rev-vdW-DF2 gives AlMeCl2 adsorbed on bare Ru(0001) (coverage 0.99 per nm², intact) (remark: at best metastable, as a reacted form is lower in r2SCAN+rVV10) a shortest bond from adsorbate Al to surface Ru of 2.54 Å.